4H-CSi(10-10) surface, 8.1 Å film, hydrogen-capped by PBE → slab thickness between the outermost non-H nuclei 7.115 Å, shortest distance between non-H atoms 1.883 Å
Ge2Si (space group C2/m), (100) surface, 18.0 Å film, hydrogen-capped by PBE → slab thickness between the outermost non-H nuclei 15.97 Å, shortest distance between non-H atoms 2.367 Å
diamond cubic Si(111) surface, 9.4 Å film, hydrogen-capped by PBEsol → slab thickness between the outermost non-H nuclei 7.003 Å, shortest distance between non-H atoms 2.345 Å
ordered Sn0.5Ge0.5(11-20) surface (space group R-3m, rhombohedral), 8.8 Å film, hydrogen-capped by PBE → slab thickness between the outermost non-H nuclei 6.875 Å, shortest distance between non-H atoms 2.512 Å
zinc-blende Si0.5Ge0.5(110) surface (space group F-43m, cubic), 15.9 Å film, hydrogen-capped by PBE → slab thickness between the outermost non-H nuclei 13.81 Å, shortest distance between non-H atoms 2.409 Å
ordered Sn0.25Si0.25Ge0.5(100) surface (space group Pmn21, orthorhombic), 8.2 Å film, hydrogen-capped by PBEsol → slab thickness between the outermost non-H nuclei 6.300 Å, shortest distance between non-H atoms 2.383 Å
diamond-cubic Ge (space group Fd-3m), (001) surface, 8.5 Å film, hydrogen-capped by PBEsol → slab thickness between the outermost non-H nuclei 7.009 Å, shortest distance between non-H atoms 2.442 Å
zinc-blende SnC (space group F-43m), (110) surface, 7.1 Å film, hydrogen-capped by r2SCAN → slab thickness between the outermost non-H nuclei 5.348 Å, shortest distance between non-H atoms 2.164 Å
ordered Sn0.25Si0.75(100) surface (space group Pmma, orthorhombic), 4.0 Å film, hydrogen-capped by PBE → slab thickness between the outermost non-H nuclei 2.207 Å, shortest distance between non-H atoms 2.351 Å
SiSn (space group F-43m), (110) surface, 4.3 Å film, hydrogen-capped by PBE → slab thickness between the outermost non-H nuclei 2.096 Å, shortest distance between non-H atoms 2.596 Å
hexagonal diamond Sn(0001) surface, 7.6 Å film, hydrogen-capped by PBEsol → slab thickness between the outermost non-H nuclei 4.620 Å, shortest distance between non-H atoms 2.807 Å
GeSi2(100) surface (space group C2/m, monoclinic), 5.8 Å film, hydrogen-capped by PBEsol → slab thickness between the outermost non-H nuclei 3.821 Å, shortest distance between non-H atoms 2.344 Å
ordered Ge0.75Si0.25(10-11) surface (space group R-3m, rhombohedral), 10.3 Å film, hydrogen-capped by PBEsol → slab thickness between the outermost non-H nuclei 9.595 Å, shortest distance between non-H atoms 2.352 Å
ordered Si0.5Ge0.25Sn0.25(11-20) surface (space group R3m, rhombohedral), 8.2 Å film, hydrogen-capped by PBE → slab thickness between the outermost non-H nuclei 6.495 Å, shortest distance between non-H atoms 2.382 Å
ordered Ge0.75Sn0.25(10-10) surface (space group P-3m1, trigonal), 10.8 Å film, hydrogen-capped by PBEsol → slab thickness between the outermost non-H nuclei 9.721 Å, shortest distance between non-H atoms 2.441 Å
ordered Ge0.5Si0.5C(110) surface (space group I-42d, tetragonal), 7.9 Å film, hydrogen-capped by PBE → slab thickness between the outermost non-H nuclei 6.360 Å, shortest distance between non-H atoms 1.872 Å